Calculated properties

[LDA] 4H-SiC, shear strain of +3.6% between the [1-100] and [0001] directions: hole mass (harmonic mean over directions) = 0.638 m_e [experiment: unstrained SiC (4H, P63mc): hole mass = 1 m_e (300 K)]
[r2SCAN] CsTlCu2Br4 (I222): hole mass (harmonic mean over directions) = 2.649 m_e
[HSE06] Li2MoO4 (Fd-3m) (remark: doubtful): hole mass (harmonic mean over directions) = 1.819 m_e
[r2SCAN] ZrBi2CaO6 (R3, no. 146) (remark: doubtful): hole mass (harmonic mean over directions) = 2.999 m_e
[LAK] CuBaPTe4 (I-4, no. 82): hole mass (harmonic mean over directions) = 0.363 m_e
[WC] BiCsS2 (R3m, no. 160), fixed RbBiS2 cell: hole mass (harmonic mean over directions) = 1.114 m_e
[r2SCAN] SnBr4 (C2/c, no. 15), at a pressure of 8 GPa: hole mass (harmonic mean over directions) = 0.599 m_e
[TASK] Mn2HfCa3O9 (P-3m1, no. 164), fixed Sr3HfMn2O9 cell: hole mass (harmonic mean over directions) = 1.340 m_e, largest spin moment on one atom = 2.995 μB
[N12] NiTe2O6F2 (P-3, no. 147) (remark: doubtful): hole mass (harmonic mean over directions) = 4.212 m_e
[GLLB-SC] Si2C3 (C2/m, no. 12), ε_[100] = -1%, uniaxial: hole mass (harmonic mean over directions) = 0.450 m_e
[r2SCAN] YNaRbCsCl6 (F-43m, no. 216) (remark: doubtful): hole mass (harmonic mean over directions) = 1.796 m_e
[PBEsol] Hg2Mg3SeTe4 (R3m, no. 160), +2% (0001) biaxial strain, out-of-plane dimension fixed: hole mass (harmonic mean over directions) = 0.115 m_e, energy relative to the unstrained cell = 7.301 meV/atom, mean in-plane stress, positive in tension = 1.744 GPa